At the HSEsol level, CrGaIrRu (R3m) (+2% [1-100] uniaxial strain) shows a net magnetic moment of 0.00 μB per atom.
At the DFT (r2SCAN) level, CdCu2I4 (I-42m) shows an elastic Debye temperature of 140.1 K.